{"compound": "polar orthorhombic HfO2 (space group Pca2_1) with 6.25% of the cations replaced by La and 6.25% by V", "system": "stress-free, one quasi-random Hf28La2V2O64 cell, uniform polarization reversal with the polar and spacer layers swapping roles", "method": "HSE06 on r2SCAN+rVV10 geometries", "remark": "another path to the same state is lower", "computed band gap (at the transition state) [eV]": 3.58}
{"compound": "t-phase HfO2 (P42/nmc) with 12.5% Y (cation-site basis) and 3.12% compensating O vacancies (O-site basis)", "system": "clamped to the polar phase's (001) plane at -2% biaxial strain, in its own lowest orientation, one quasi-random Hf28Y4O62 cell", "method": "r2SCAN meta-GGA", "remark": "not checked against measurements; the tetragonal cell is distorted, and is tetragonal only on average", "computed band gap (counting any defect levels) [eV]": 4.84}
{"compound": "polar orthorhombic (Pca21) Hf0.5Zr0.5O2 with Ga on 3.12% of the cation sites and P on 3.12% of the cation sites", "system": "stress-free, one quasi-random Hf15Zr15GaPO64 cell, uniform polarization reversal with the polar and spacer layers swapping roles", "method": "HSE06 on r2SCAN+rVV10 geometries", "remark": "another path to the same state is lower", "computed band gap (at the transition state) [eV]": 5.91}
{"compound": "Pbca ZrO2 doped with 3.12% Mg on the cation sublattice, with 1.56% charge-compensating plus 1.56% uncompensated vacancies on the O sublattice", "system": "stress-free, one quasi-random Zr31MgO62 cell", "method": "r2SCAN meta-GGA", "remark": "not checked against measurements", "computed band gap (counting any defect levels) [eV]": 1.77}